According to r²SCAN, Ni in Fm-3m (in shear on (110) along [001], other stresses relaxed) (remark: the same calculation in PBEsol missed its lab check; in PBEsol an instability sets in before the peak) has an ideal shear strength τ_max (first peak of true stress vs. strain) of 30.8 GPa.

At the r²SCAN level, niobium nitride in #225 (relaxed (110)[1-10] shear, constant hydrostatic P = 8 GPa, stress and strain measured from the pressurized state) (remark: not checked against measurements; in r2SCAN the structure is unstable, or nearly so, even before it's strained; earlier instabilities weren't tested) shows an ideal shear strength τ_max (first peak of true stress vs. strain) of 30.1 GPa and a critical engineering shear strain at the stress peak of 17.5 %.